| Formula | Symmetry | Case | Functional | Remark | Result | lab value |
|---|---|---|---|---|---|---|
| Au4AsF | P-43m | - | PET-MAD-S 1.6 (machine-learned potential) | - | E_form 0.01 eV per atom | - |
| 3C-SiC | - | - | GFN1-xTB (tight binding) | - | Vickers hardness (empirical model) 20.73 GPa; polycrystalline P-wave velocity 11.46 km s⁻¹; polycrystalline shear wave velocity 6.818 km s⁻¹; θD from the mean sound velocity 1002 K | microindentation hardness 2500 kgf/mm², or 24.52 GPa (β, cubic), longitudinal speed of sound 11.2 km/s (cubic), Debye temperature 1200 K (3C, quoted as acoustic-phonon Debye temperature, approximate); SiC (phase not stated): transverse speed of sound 7.8 km/s (ceramic, armour-grade tile, density 3.154 g/cm3, ultrasonic) |
| Si7C3Ge4 | R3m | - | GGA-PBE | - | unit-cell edge length a 3.566 Å; cell parameter along the c axis 62.83 Å; mass density 3.767 g/cm^3; average nearest-neighbor distance 2.111 Å; d_min(Ge–first shell) 2.293 Å; longest Ge–X distance (X = first-shell neighbor) 2.400 Å | - |
| ordered Mg0.25Cd0.125Zn0.625Se | R3m | - | PBE+D2 | - | computed lowest direct bandgap 0.955 eV | - |
| Na3InF6 | Fm-3m | - | WC | doubtful | directional harmonic mean hole mass ⟨1/mh*⟩⁻¹ 3.362 m_e | - |
| GeSe | - | sheet, +1.5% biaxial strain in its plane | HSE06@PBE | - | E_vac − E_CBM 3.34 eV | - |
| ordered InP0.5As0.5 | P3m1 | - | GGA-PBEsol | doubtful: the gap is so narrow that the bands may be crossed or inverted | computed lowest direct bandgap 0.061 eV | - |
| InGa3Se3S | P3m1 | - | SevenNet-l3i5+D3(BJ) (machine-learned potential) | - | lowest zone-center optical phonon frequency (negative if imaginary) 17.78 cm-1 | - |
| ordered Ga0.5Al1.5O3 | R-3 | R-3 site ordering, fraction of unlike pairs = 50% | MACE-MPA-0 (machine-learned potential) | - | ΔE relative to the R3 configuration 3.215 meV/atom | - |
| ordered MoSe1.5Te0.5 | P-6m2 | P3m1 site ordering, fraction of unlike pairs = 15% | LDA | doubtful: it includes the strain energy of another functional's geometry | E − E(P3m1 order, 6% unlike pairs) 1.225 meV/atom | - |
| Ta5Ti2C6Si | R3m | on the lattice of Ta5V2C6Si | vdW-DF-C09 | - | computed E_gap 0.00 eV | - |
| siderite (FeCO3) | R-3c | fixed MnCO3 cell | LDA | - | computed E_gap 0.00 eV | - |
| InS | - | 2D sheet | HSE06 | - | computed lowest direct bandgap 3.028 eV | - |
| willemite-II Si3N4 | I-43d | (111)-plane biaxial strain: +3% | r²SCAN | - | orientationally averaged electronic relative permittivity εr,∞ 4.526 | unstrained Si3N4 (amorphous): electronic permittivity 3.8 |
| Rh | - | - | GGA-PBEsol | - | θD from the mean sound velocity 511.4 K | Debye temperature 480 K (low-temperature value) |
| ordered Hf0.25Zr0.5Ti0.25O2 | C222 | (001)-plane biaxial strain: -2% | GGA-PBE | doubtful | directional harmonic mean hole mass ⟨1/mh*⟩⁻¹ 2.588 m_e | - |
| cristobalite-type BAsO4 | I-4 | +1% biaxial strain in the (110) plane | HSE06@PBE | - | computed E_gap 6.48 eV | - |
| TiMo | Pm-3m | - | SevenNet-l3i5 (machine-learned potential) | - | K0 211 GPa | - |
| CsBiO2 | C2/c | - | GGA-PBE | without LO-TO splitting | highest phonon wavenumber at q = 0 (without LO–TO splitting) 536 cm-1 | - |
| Ni7Au | P4/mmm | -4.5% biaxial strain in the (001) plane | SevenNet-l3i5 (machine-learned potential) | - | strain energy per atom 32.61 meV/atom; average in-plane stress (tensile positive) -11.05 GPa | - |
| Sn2WCrS8 | - | 2D sheet, strained +1.5% along both in-plane axes | r²SCAN | doubtful | WF 3.96 eV | - |
| PtAgCuCo | Pmmm | - | PET-OMat-S (machine-learned potential) | - | average volume per atom 14.2 A^3/atom | - |
| MoSiC2 | P63mc | - | r²SCAN | - | DOS within ~0.2 eV of EF 0.308 states/eV per atom | - |
| Sc2InAlN4 | Pmmm | at 20 GPa | GW (G0W0 from PBE) | - | computed lowest direct bandgap 1.775 eV | - |